Computed values

Within DFT-LDA, orthorhombic BiY2SbO8 in Cmmm (remark: doubtful: the gap is so narrow that the bands may be inverted) is found to have a reciprocal of the direction-averaged inverse hole effective mass of 1.942 mₑ.
Within DFT (PBEsol), Mg2HgZnS4 in I-42m (remark: without LO-TO splitting) is found to have a highest optical phonon frequency at Γ of 346 cm^-1.
BaMgLa2O5 in Immm was studied in WC, where its formation enthalpy equals -3.31 eV per atom.
tetragonal CoIrLaP2 in I-4m2 was studied in HSE03+SOC, where its electronic DOS in a window of about ±0.4 eV centered on the Fermi energy equals 0.366 states/eV per atom.
HfPtPd2 in Cmcm was studied in DFT (r2SCAN), where its formation enthalpy equals -0.97 eV per atom.
cubic CoLiNa2H6 in Fm-3m was studied in DFT (PBEsol), where its lowest ω_opt(Γ) (< 0 if imaginary) equals 180.1 cm^-1, its mean electronic dielectric constant ε_∞ equals 4.264, its static refractive index n(0) averaged over directions equals 2.065 and its optical birefringence (extraordinary minus ordinary) equals 0.000.
a (0 0 1)-oriented monoclinic CrLa2O6 surface in C2/c (12.0 Å thick film) was studied in BEEF-vdW, where its electron affinity χ equals 3.49 eV.
YAgPd4Bi2 in P4/mmm was studied in DFT (PBEsol), where its electronic DOS in a window of about ±0.4 eV centered on the Fermi energy equals 0.482 states/eV per atom and its mixing energy relative to YPd2Bi and AgPd2Bi in the P4/mmm structure equals -9.924 meV per atom.